When MoO(H₂O)N* dissociation to MoON* + H₂O* on β-Mo₂N(001) (Mo/N termination) is calculated with rev-vdW-DF2, the Mo–O distance in the transition state, breaking bond is 2.84 Å, the magnitude of the imaginary frequency at the transition state in the rigid-slab approximation is 135 1/cm, the transition-state net Bader charge of the adsorbate is -1.07 e and the ZPE difference between transition state and initial state is -0.04 eV.